Simulation summary

| crystal | symmetry | case | functional | remark | result |
|---|---|---|---|---|---|
| rhombohedral Sb | R-3m | -2% biaxial strain in the (0001) plane | SCAN | doubtful | density of states within about 0.2 eV of the Fermi level 0.163 states/eV per atom |
| NbSiCSn | R3m, #160 | - | r2SCAN+rVV10 | - | density of states within about 0.2 eV of the Fermi level 0.538 states/eV per atom; mean Fermi velocity 4.749 10⁵ m/s |
| CuBiS2 | P3m1 | - | rev-vdW-DF2 | - | density of states within about 0.2 eV of the Fermi level 0.522 states/eV per atom; mean Fermi velocity 3.687 10⁵ m/s |
| GeBiInSe4 | I-4m2, #119 | at p = 2 GPa | DFT-PBEsol | doubtful | density of states within about 0.2 eV of the Fermi level 0.140 states/eV per atom |